Simulation summary

Calculations on a Zn atom (bonded to 4 O; 3.85 Å from the defect) at an O vacancy (charge +2; the missing O was bonded to 1 In, 1 Ga and 2 Zn; nearest metals In at 2.2 Å, Ga at 2.4 Å, Zn at 2.4 Å, Zn at 2.5 Å and In at 3.6 Å) in amorphous InGaZnO<sub>4</sub> quenched at 270 K/ps with LAK on r²SCAN geometries (remark: such values missed their lab check; a learned potential made the glass) yield a ⁶⁷Zn C_Q of 24.3 MHz.